* PbSnO$_{2}$ (P4/nmm), 2D sheet, 3L: r2SCAN+D3(BJ) (remark: doubtful) electron affinity 2.30 eV
* Si$_{3}$C (Fmm2): PET-OMat-S (machine-learned potential) volume 15.7 Å³ per atom
* AuTlSe$_{2}$(100) surface (I-4m2), 3.7 Å thick film: LDA (remark: doubtful: it includes the strain energy of another functional's geometry) surface energy 0.35 J/m²
* Li6F5Cl (P2/m), O substituting for F (site 2 of 3), 1 in 10: PBE substitution energy 3.99 eV
* zinc telluride (ZnTe), (110) surface, 15.0 Å thick film: PBEsol electron affinity 3.53 eV [observed: ZnTe (cubic, F-43m): electron affinity 3.53 eV (298 K)]
* PdAg3 (I4/mmm), (100) surface, 6.2 Å film: EAM (force field) surface energy 1.10 J/m²
* Hg$_{3}$AsSe$_{3}$SI (P6$_{3}$mc), 2D sheet, 1-layer: r2SCAN+D3(BJ) (remark: doubtful) electron affinity 3.81 eV
* La$_{2}$AgCuSi$_{2}$ (P-6m2): PBEsol volume 21.8 Å³ per atom
* La7Sc (P-6m2): PET-OMat-S (machine-learned potential) volume 35.8 Å³ per atom
* Sb$_{2}$SeS$_{2}$, 2D sheet: MACE-MPA-0+D3(BJ) (machine-learned potential) energy of mixing from Sb2S3 and Sb2Se3 as such sheets 1.631 meV/atom
* Ga$_{5}$AsSb$_{4}$ (I-4): PBEsol elastic constant C44 40.78 GPa
* L12 TiCo$_{3}$(111) surface, 6.1 Å thick film: PBEsol density of states within about 0.2 eV of the Fermi level 1.125 states/eV per atom, spin polarisation near the Fermi level -52.65 %, largest spin moment on one atom 1.228 μB
* AuCu$_{2}$AsSe$_{3}$S (Cm): PBE+D4 density of states within about 0.4 eV of the Fermi level 0.498 states/eV per atom, energy of mixing from AuCu2AsS4 and AuCu2AsSe4 in the P-42m structure -1.064 meV/atom
* In3GaTe2Se2 (P3m1): PBE+D3(BJ) lattice constant a 4.124 Å, lattice constant c 16.90 Å
* IrSbTe(100) surface (Pca2$_{1}$), 9.6 Å thick film: PBEsol electron affinity 4.69 eV
* indium phosphide (InP), (110) surface, 12.5 Å thick film: PW91 electron affinity 4.11 eV [observed: electron affinity 4.38 eV (single crystal, (110) face, photoelectric threshold minus gap)]
* Al$_{3}$PAs$_{2}$(11-20) surface (P3m1), 8.0 Å thick film: HSEsol ionization potential 6.00 eV
* ScAlSb2 (R3m), (11-20) surface, 4.5 Å film: HSE06 (remark: doubtful: the cells may differ in a second way, such as a distortion that only some of them made, so their differences needn't come from the stated change) electron affinity 3.70 eV
* nickeline (NiAs) (P63/mmc), (11-20) surface, 5.5 Å film: PBE mean distance to the nearest neighbour 2.355 Å, distance between the film's outermost nuclei 3.697 Å, shortest distance between two atoms 2.320 Å
* MnP-type PdSi (Pnma), (010) surface, 5.2 Å film: PBE density of states within about 0.2 eV of the Fermi level 0.393 states/eV per atom
* NiCoO$_{2}$(11-20) surface (R-3m), 8.3 Å thick film: PBEsol work function 4.58 eV
* TaNbC$_{2}$ (P-6m2), biaxially strained by +1.5% in the (0001) plane: WC density of states within about 0.4 eV of the Fermi level 0.773 states/eV per atom
* tetragonal barium tetrafluorostannate: PBE+D3(BJ) volume 17.6 Å³ per atom
* cubic silver oxide (Pn-3m): r2SCAN+D3(BJ)-ATM theoretical band gap 0.26 eV [observed: band gap 1.35 eV (approximate)]
* Mo3S4Se2 (Cm), sheet, 2 layers: PBE+D3(BJ) (remark: doubtful) mean electron mass 0.53 electron masses
* SnGeO$_{2}$ (P4/nmm), neutral antisite Sn on the Ge sublattice (Sn$_\text{Ge}$), 32-atom supercell, referenced to the pure elements: SevenNet-0 (machine-learned potential) (remark: doubtful: it includes the strain energy of another functional's geometry) defect formation energy -0.25 eV
* In2AlPAs2 (Cm): PBEsol+D3 theoretical widest gap near the Fermi level 0.654 eV, theoretical gap between filled and empty levels 0.654 eV
* In$_{2}$SbI (P6$_{3}$mc), 2D sheet, 2L: PBE+D3(BJ) theoretical smallest direct gap 0.794 eV
* Si2CGe (R3m): PBE lattice constant a 3.558 Å, lattice constant c 17.77 Å
* Ta$_{2}$NbC$_{3}$(10-10) surface (P-3m1), 8.2 Å thick film: PBEsol mean distance to the nearest neighbour 2.078 Å, distance between the film's outermost nuclei 6.967 Å, shortest distance between two atoms 1.997 Å
* PbCaO$_{2}$ (Pmma): LAK (remark: doubtful: it includes the strain energy of another functional's geometry) energy of formation -2.19 eV per atom
* Pd$_{2}$InAs (Pmn2$_{1}$): PET-MAD-S 1.6 (machine-learned potential) energy of formation -0.48 eV per atom